According to DFT-r2SCAN, CuAlF₆ (R3̄, rhombohedral) has a maximum phonon wavenumber of 703 cm-1, an ω_LO,max at Γ of 683 cm-1, an average phonon wavenumber of 348 cm-1, a Debye temperature θ_D from the average phonon frequency of 667 K, a widest phononic band gap of 0 cm-1 and a zero-point energy of 64.6 meV/atom.

According to r2SCAN + spin-orbit coupling, free holes in Zn(NH₃)CO₃ (Pna2₁, orthorhombic) has an absolute Seebeck coefficient S(T = 600 K) at doping level N = 1e+18 cm⁻³ of 787 μV K⁻¹, an absolute Seebeck coefficient S(T = 600 K) at doping level N = 1e+19 cm⁻³ of 589 μV K⁻¹, an absolute Seebeck coefficient S(T = 600 K) at doping level N = 1e+20 cm⁻³ of 391 μV K⁻¹ and an absolute Seebeck coefficient S(T = 600 K) at doping level N = 1e+21 cm⁻³ of 200 μV K⁻¹.